First-principles data

crystal; symmetry; method; result
HfRh2Y2; P4/mbm; DFT-r2SCAN; "electrons per atom (filled shells, Y 4d) 2.0; band centre from the Fermi level (filled shells, Y 4d) -2.32 eV; electrons per atom (filled shells, Hf 5d) 2.8; band centre from the Fermi level (filled shells, Hf 5d) -2.16 eV; electrons per atom (filled shells, Rh 4d) 8.4; band centre from the Fermi level (filled shells, Rh 4d) -2.75 eV"
PdSi2Sr2; C2/m; DFT-r2SCAN; "electrons per atom (filled shells, Pd 4d) 9.5; band centre from the Fermi level (filled shells, Pd 4d) -3.22 eV; electrons per atom (filled shells, Si 3p) 3.5; band centre from the Fermi level (filled shells, Si 3p) -2.18 eV"
EuIF; P4/nmm; r2SCAN+rVV10; "electrons per atom (filled shells, F 2p) 5.5; band centre from the valence band top (filled shells, F 2p) -7.57 eV"
NaAc4Co3O12; Im-3; r2SCAN+U; "electrons per atom (filled shells, O 2p) 4.8; band centre from the Fermi level (filled shells, O 2p) -2.39 eV"
As2Br3Ca6P; C2/m; r2SCAN+rVV10; "electrons per atom (filled shells, Br 4p) 5.7; band centre from the valence band top (filled shells, Br 4p) -4.59 eV"
Ca10F2O24S3Si3; P-6; DFT-r2SCAN; "electrons per atom (filled shells, Si 3p) 0.9; band centre from the valence band top (filled shells, Si 3p) -3.38 eV; electrons per atom (filled shells, S 3p) 1.2; band centre from the valence band top (filled shells, S 3p) -7.85 eV; electrons per atom (filled shells, O 2p) 5.1; band centre from the valence band top (filled shells, O 2p) -3.06 eV"
LaRu3Si7; R-3c; DFT-r2SCAN; "electrons per atom (filled shells, La 5d) 2.4; band centre from the Fermi level (filled shells, La 5d) -3.12 eV; electrons per atom (filled shells, La 4f) 0.2; band centre from the Fermi level (filled shells, La 4f) -1.89 eV; electrons per atom (filled shells, Ru 4d) 7.5; band centre from the Fermi level (filled shells, Ru 4d) -2.60 eV"
ScTi2; Cmcm; DFT-r2SCAN; "electrons per atom (filled shells, Sc 3d) 1.9; band centre from the Fermi level (filled shells, Sc 3d) -1.20 eV; electrons per atom (filled shells, Ti 3d) 2.9; band centre from the Fermi level (filled shells, Ti 3d) -1.17 eV"
PdPt4Sb; P-1; DFT-r2SCAN; "electrons per atom (filled shells, Pd 4d) 9.3; band centre from the Fermi level (filled shells, Pd 4d) -2.76 eV; electrons per atom (filled shells, Pt 5d) 9.1; band centre from the Fermi level (filled shells, Pt 5d) -3.18 eV; electrons per atom (filled shells, Sb 5s) 1.6; band centre from the Fermi level (filled shells, Sb 5s) -10.53 eV"
MgPt4Sc2Y; R-3m; DFT-r2SCAN; "electrons per atom (filled shells, Y 4d) 2.1; band centre from the Fermi level (filled shells, Y 4d) -2.98 eV; electrons per atom (filled shells, Sc 3d) 1.8; band centre from the Fermi level (filled shells, Sc 3d) -2.91 eV; electrons per atom (filled shells, Pt 5d) 9.1; band centre from the Fermi level (filled shells, Pt 5d) -3.53 eV"
Eu2VSbO7; Ima2; DFT-r2SCAN; "electrons per atom (filled shells, Eu 5d) 1.0; band centre from the Fermi level (filled shells, Eu 5d) -4.66 eV; electrons per atom (filled shells, Eu 4f) 6.5; band centre from the Fermi level (filled shells, Eu 4f) -0.95 eV; electrons per atom (filled shells, V 3d) 3.0; band centre from the Fermi level (filled shells, V 3d) -3.78 eV"
ordered VSe0.5S1.5; Pm; r2SCAN+rVV10; "electrons per atom (filled shells, V 3d) 3.7; band centre from the Fermi level (filled shells, V 3d) -2.79 eV; electrons per atom (filled shells, Se 4p) 4.3; band centre from the Fermi level (filled shells, Se 4p) -3.01 eV; electrons per atom (filled shells, S 3p) 4.5; band centre from the Fermi level (filled shells, S 3p) -3.55 eV"